First-principles data

Compound & Symmetry & Method & Result \\
\hline
Y$_{10}$RhCd$_{3}$ & P6$_{3}$/mmc & DFT-r2SCAN & Fermi-level DOS projected onto Y 4d orbitals (per eV per Y atom) 0.87; Fermi-level DOS projected onto Rh 4d orbitals (per eV per Rh atom) 0.11; Fermi-level DOS projected onto Cd 4d orbitals (per eV per Cd atom) 0.015 \\
Sc$_{2}$Mn$_{5}$B$_{4}$ & Fmmm & DFT-r2SCAN & Fermi-level DOS projected onto Sc 3d orbitals (per eV per Sc atom) 0.44; Fermi-level DOS projected onto Mn 3d orbitals (per eV per Mn atom) 0.57; Fermi-level DOS projected onto B 2p orbitals (per eV per B atom) 0.091 \\
Sr$_{2}$ScS$_{3}$ & P$\bar{3}$m1 & DFT-r2SCAN & Fermi-level DOS projected onto Sr 4d orbitals (per eV per Sr atom) 0.20; Fermi-level DOS projected onto Sc 3d orbitals (per eV per Sc atom) 1.28; Fermi-level DOS projected onto S 3p orbitals (per eV per S atom) 0.035 \\
YRh$_{3}$Si$_{7}$ & R$\bar{3}$c & DFT-r2SCAN & Fermi-level DOS projected onto Y 4d orbitals (per eV per Y atom) 0.089; Fermi-level DOS projected onto Rh 4d orbitals (per eV per Rh atom) 0.11; Fermi-level DOS projected onto Si 3p orbitals (per eV per Si atom) 0.083 \\